Calculated properties

| compound | space group | theory | result |
|---|---|---|---|
| grossite Al4CaO7 | - | r2SCAN | electron mass 23° off the a-axis 0.43 m0; effective electron mass in the b direction 0.45 m0; electron effective mass at 23° from the normal to the ab plane 0.45 m0 |
| C7H16N2O4S | P-1 | r²SCAN+rVV10 | energy spacing of the two uppermost valence bands 0.36 eV |
| InAuCuSc | F-43m | r2SCAN | stiffness matrix element C11 130 GPa; stiffness matrix element C12 106 GPa; stiffness matrix element C44 64.2 GPa |
| Mn2CrV | P4/mmm | r2SCAN | real permittivity ε′ at 633 nm 8.2; imaginary part of the dielectric function at 633 nm 18 |